DFT results

Q: What does r2SCAN+rVV10 give for Ba3AlP3 (Pnma, no. 62)?
A: The nearest-neighbour bond length d(Al–P) is 2.38 Å and the nearest-neighbour bond length d(Ba–P) is 3.12 Å.

Task: estimate the r²SCAN result for YCr4Fe8 (I4/mmm, no. 139).
Answer: minimum Cr–Cr interatomic distance 2.12 Å, minimum Fe–Fe interatomic distance 2.35 Å and nearest-neighbour bond length d(Y–Fe) 3.03 Å

Q: What does r²SCAN give for Ti2Pt2In (P4/mbm, no. 127)?
A: The nearest-neighbour bond length d(Ti–Pt) is 2.64 Å and the nearest-neighbour bond length d(Pt–In) is 2.89 Å.

Q: What does r²SCAN give for Ba3Sr2Ca3 (Immm, no. 71)?
A: The nearest-neighbour bond length d(Sr–Ca) is 4.03 Å and the nearest-neighbour bond length d(Ba–Ca) is 4.12 Å.

Task: estimate the r²SCAN result for YZr2Cu (P4mm, no. 99).
Answer: nearest-neighbour bond length d(Zr–Cu) 2.79 Å, nearest-neighbour bond length d(Y–Cu) 3.04 Å and minimum Zr–Zr interatomic distance 3.13 Å

Task: estimate the r²SCAN result for Sc6Pd7Al16 (Fm-3m).
Answer: nearest-neighbour bond length d(Pd–Al) 2.53 Å and nearest-neighbour bond length d(Sc–Al) 2.95 Å

Task: estimate the r²SCAN result for CaZn2 (P63/mmc).
Answer: minimum Zn–Zn interatomic distance 2.71 Å and nearest-neighbour bond length d(Ca–Zn) 3.15 Å

Task: estimate the r²SCAN result for Eu3PaO6 (R-3, no. 148).
Answer: nearest-neighbour bond length d(Pa–O) 2.19 Å and nearest-neighbour bond length d(Eu–O) 2.37 Å

Task: estimate the r²SCAN result for TlAlSi3O8 (P-1).
Answer: nearest-neighbour bond length d(Si–O) 1.59 Å, nearest-neighbour bond length d(Al–O) 1.74 Å and nearest-neighbour bond length d(Tl–O) 2.92 Å

Q: What does r²SCAN give for Lu2WO6 (P212121, no. 19)?
A: The nearest-neighbour bond length d(W–O) is 1.84 Å and the nearest-neighbour bond length d(Lu–O) is 2.18 Å.

Task: estimate the r2SCAN+rVV10 result for Ba2RhPdBi4 (Amm2).
Answer: nearest-neighbour bond length d(Rh–Bi) 2.65 Å, nearest-neighbour bond length d(Pd–Bi) 2.71 Å and nearest-neighbour bond length d(Ba–Bi) 3.67 Å

Q: What does r²SCAN give for SrCa2Al4 (Immm, no. 71)?
A: The minimum Al–Al interatomic distance is 2.70 Å, the nearest-neighbour bond length d(Ca–Al) is 3.23 Å and the nearest-neighbour bond length d(Sr–Al) is 3.38 Å.

Task: estimate the r²SCAN result for SrIr2GaSn (P4/nmm, no. 129).
Answer: nearest-neighbour bond length d(Ir–Ga) 2.52 Å, nearest-neighbour bond length d(Ir–Sn) 2.63 Å and nearest-neighbour bond length d(Sr–Sn) 3.38 Å

Task: estimate the r2SCAN+rVV10 result for Bi2CuTiS5 (Cmc21, no. 36).
Answer: nearest-neighbour bond length d(Cu–S) 2.25 Å, nearest-neighbour bond length d(Ti–S) 2.32 Å and nearest-neighbour bond length d(Bi–S) 2.67 Å

Q: What does r²SCAN give for Mg5Zr7 (Cm, no. 8)?
A: The minimum Zr–Zr interatomic distance is 3.07 Å and the minimum Mg–Mg interatomic distance is 3.09 Å.

Q: What does r²SCAN give for Nb3Mn5Co3Al (P3m1, no. 156)?
A: The minimum Co–Co interatomic distance is 2.34 Å, the nearest-neighbour bond length d(Mn–Co) is 2.35 Å, the minimum Mn–Mn interatomic distance is 2.37 Å, the nearest-neighbour bond length d(Co–Al) is 2.71 Å, the minimum Nb–Nb interatomic distance is 2.74 Å and the nearest-neighbour bond length d(Nb–Co) is 2.78 Å.